Computed values

EAM (force field) predicts that the AlW2(0 0 1) surface (space group Fmmm) (6.5 Å thick) has a surface energy σ of 2.92 J/m2.
MACE-MPA-0 (machine-learned potential) gives the L10 AuAg(1 0 1) surface (7.2 Å thick) a surface energy σ of 0.67 J/m2.
PBE gives the ordered Sc0.5Al0.5N(11-20) surface (space group R-3m) (7.6 Å thick) a surface energy σ of 2.65 J/m2.
PET-OMat-S (machine-learned potential) gives the CrB-type NiB(0 0 1) surface (8.9 Å thick) a surface energy σ of 2.41 J/m2.
WC predicts that the epsilon-Ti2N(1 0 0) surface (space group P4_2/mnm) (7.4 Å thick) (remark: doubtful: it includes the strain energy of another functional's geometry) has a surface energy σ of 3.21 J/m2.
PBEsol predicts that the thortveitite-type Mg2As2O7(1 1 0) surface (5.1 Å thick) has a surface energy σ of 0.67 J/m2.
LDA gives the Co2Al5(1 0 0) surface (space group C2/m) (11.1 Å thick) a surface energy σ of 1.73 J/m2.
LDA predicts that the Zn2Ti3O8(0001) surface (space group R-3m) (4.7 Å thick) (remark: doubtful: it includes the strain energy of another functional's geometry) has a surface energy σ of 0.51 J/m2.
PBE predicts that the ordered NiS0.5Se0.5(11-20) surface (space group P-6m2) (5.4 Å thick) has a surface energy σ of 0.43 J/m2.
SevenNet-0 (machine-learned potential) gives the pyrite-type PtBi2(0 0 1) surface (space group Pa-3) (6.7 Å thick) a surface energy σ of 0.42 J/m2.
PBE predicts that the (010) surface of Pt2GeSi (space group P21/m) (5.5 Å film) has a surface energy σ of 1.23 J/m2.
PET-OMat-S (machine-learned potential) predicts that the Co6MoSi6(10-11) surface (space group P6/mmm) (11.0 Å thick) has a surface energy σ of 1.98 J/m2.
PET-OMat-S (machine-learned potential) gives the (100) surface of PVO4 (space group I-4) (5.2 Å film) a surface energy σ of 0.31 J/m2.
PET-OMat-S (machine-learned potential) predicts that the β-NaFeO2-type MgSiN2(0 1 0) surface (9.7 Å thick) has a surface energy σ of 1.95 J/m2.
PET-MAD-S 1.6 (machine-learned potential) gives the hcp Ag(0001) surface (4.7 Å thick) a surface energy σ of 0.90 J/m2. Experiment gives Ag (Fm-3m) a mean surface energy of 1.14 J/m² (crystal-vapor).
vdW-DF predicts that the OsRuB4(1 1 0) surface (space group Pmm2) (4.9 Å thick) (remark: doubtful: it includes the strain energy of another functional's geometry) has a surface energy σ of 2.11 J/m2.
rigid-ion Morse (force field) predicts that the ordered Sn0.5Ge0.5O2(0 0 1) surface (space group P2_1/c) (5.1 Å thick) has a surface energy σ of 1.89 J/m2.
r2SCAN gives the TiNbO4(1 0 0) surface (space group I-4m2) (3.9 Å thick) a surface energy σ of 0.71 J/m2.
LDA predicts that the (11-20) surface of Sn2GeSeTe2 (space group P3m1) (6.4 Å film) (remark: doubtful: it includes the strain energy of another functional's geometry) has a surface energy σ of 0.48 J/m2.
r2SCAN predicts that the LiRuGa2(1 1 0) surface (space group Fm-3m) (8.6 Å thick) (remark: doubtful: it includes the strain energy of another functional's geometry) has a surface energy σ of 1.07 J/m2.
PET-OMat-S (machine-learned potential) gives the HfPdSi(0 0 1) surface (space group Pnma) (7.6 Å thick) a surface energy σ of 2.12 J/m2.
PBE predicts that the TaW6(0 0 1) surface (space group C2/m) (14.0 Å thick) (remark: doubtful: it includes the strain energy of another functional's geometry) has a surface energy σ of 3.99 J/m2.
PET-MAD-S 1.6 (machine-learned potential) predicts that the C40 NbSi2(0001) surface (10.9 Å thick) has a surface energy σ of 2.25 J/m2.
LDA gives the TiSiO4(1 0 0) surface (space group Cmmm) (15.7 Å thick) a surface energy σ of 1.15 J/m2.